First-principles data

## tetragonal Mg8Ga (space group I4/mmm), (001)-oriented surface, 4.4 Å slab
SOGGA results
remark: doubtful: it includes the strain energy of another functional's geometry
surface energy γ: 0.85 J/m2

## orthorhombic Ti3PdAl2 (space group Cmmm), (100)-oriented surface, 9.5 Å slab
DFT-PBEsol results
surface energy γ: 2.02 J/m2

## monoclinic Ag2HgGeSSe3 (space group Cm), (010)-oriented surface, 8.3 Å slab
DFT-HSE06 results
surface energy γ: 0.24 J/m2

## orthorhombic K2AgVS4 (space group Fddd), (010)-oriented surface, 12.8 Å slab
DFT-r2SCAN results
surface energy γ: 0.25 J/m2

## zinc-blende beryllium monoxide, (110)-oriented surface, 13.4 Å slab
DFT (LDA) results
surface energy γ: 1.87 J/m2

## CdSnAsSb (space group Cc), (010) surface, 17.9 Å film
r2SCAN+D3(BJ)-ATM results
surface energy γ: 0.58 J/m2

## orthorhombic In3AsS2 (space group Immm), (010)-oriented surface, 11.1 Å slab
DFT (LDA) results
remark: doubtful: it includes the strain energy of another functional's geometry
surface energy γ: 0.44 J/m2

## hexagonal KPbP (space group P6_3mc), (11-20)-oriented surface, 8.3 Å slab
SCAN+rVV10 results
remark: doubtful: it includes the strain energy of another functional's geometry
surface energy γ: 0.55 J/m2

## ScPd2Cu (space group I4/mmm), (100) surface, 6.0 Å film
DFT-HSE06 results
remark: doubtful: it includes the strain energy of another functional's geometry
surface energy γ: 1.58 J/m2

## In3GaPSb3 (space group Cm), (010) surface, 11.1 Å film
DFT-r2SCAN results
surface energy γ: 0.48 J/m2

## hexagonal Ta2RuAl3 (space group P6_3/mmc), (10-10)-oriented surface, 8.8 Å slab
DFT-HSE06 results
remark: doubtful: it includes the strain energy of another functional's geometry
surface energy γ: 1.94 J/m2

## Ni2AgSn4 (space group R-3m), (0001) surface, 8.8 Å film
DFT-HSE06 results
remark: doubtful: it includes the strain energy of another functional's geometry
surface energy γ: 0.94 J/m2

## AuGaTe3 (space group P-1), (010) surface, 19.2 Å film
DFT-HSE06 results
remark: doubtful: it includes the strain energy of another functional's geometry
surface energy γ: 0.12 J/m2

## tetragonal CrCo4 (space group I4/m), (110)-oriented surface, 7.7 Å slab
SevenNet-0 (machine-learned potential) results
surface energy γ: 2.36 J/m2

## Cu2InSeS2 (space group Cc), (010) surface, 17.4 Å film
PET-OMAD-S (machine-learned potential) results
surface energy γ: 0.49 J/m2

## orthorhombic Ti2ZnGe3 (space group Amm2), (010)-oriented surface, 7.3 Å slab
DFT-HSE06 results
remark: doubtful: it includes the strain energy of another functional's geometry
surface energy γ: 1.96 J/m2

## monoclinic Cs2Tl3Cl5 (space group C2/m), (100)-oriented surface, 6.7 Å slab
DFT-r2SCAN results
surface energy γ: 0.21 J/m2

## cubic MgRuNiGa (space group F-43m), (110)-oriented surface, 10.5 Å slab
HISS results
remark: doubtful: it includes the strain energy of another functional's geometry
surface energy γ: 1.89 J/m2

## monoclinic Ga2AlAs3 (space group Cc), (010)-oriented surface, 6.9 Å slab
DFT-r2SCAN results
surface energy γ: 0.64 J/m2

## monoclinic Zr3Cr2N5 (space group C2/m), (100)-oriented surface, 17.5 Å slab
PET-OMat-S (machine-learned potential) results
surface energy γ: 1.80 J/m2

## tetragonal NiCu2Al (space group I4/mmm), (100)-oriented surface, 3.5 Å slab
EAM (force field) results
surface energy γ: 1.52 J/m2

## monoclinic WAs2 (tungsten diarsenide) (space group C2/m), (010)-oriented surface, 6.6 Å slab
PET-MAD-S 1.6 (machine-learned potential) results
surface energy γ: 1.56 J/m2

## CsRbAuP (space group Ama2), (010) surface, 7.6 Å film
DFT-PBEsol results
surface energy γ: 0.35 J/m2

## MgCu2In (space group Fm-3m), (110) surface, 8.9 Å film
PET-OMat-S (machine-learned potential) results
surface energy γ: 0.80 J/m2